Task: estimate the HLE16 result for Ge3SbO4F3 (#1).
Answer: calculated direct band gap 2.571 eV

Q: What does DFT-r2SCAN give for PdPtSi2 (#99)?
A: The mean atomic volume is 14.4 Å3/atom.

Task: estimate the DFT-PBEsol result for Mg2Sn2P3As (#5).
Answer: mean atomic volume 25.5 Å3/atom

Task: estimate the MACE-MPA-0 (machine-learned potential) result for HfZrIr2Co2Pb2 (#115).
Answer: mean atomic volume 17.3 Å3/atom

Q: What does SG4 give for RaPtCl6 (#166) (+1.5% biaxial strain in the (0001) plane, other dimensions held)?
A: The threshold energy for strong absorption (10 per micrometer) is 2.428 eV, the reflectivity R(λ = 589 nm) is 20.71 %, the n at 589 nm is 2.664, the extinction coefficient at 589 nm is 0.119, the n at 193 nm is 1.804 and the extinction coefficient at 193 nm is 0.300.

Task: estimate the AM05 result for C3H9Br2ITe (#15) (remark: doubtful: it includes the strain energy of another functional's geometry).
Answer: E_f -0.17 eV per atom

Q: What does BEEF-vdW give for BaMnNiAs2 (#119) (spins parallel)?
A: The mean atomic volume is 21.5 Å3/atom.

Q: What does PET-OMat-S (machine-learned potential) give for BaSbO3 (C2/m) (+0.75% uniaxial strain along [001])?
A: The mean atomic volume is 15.8 Å3/atom.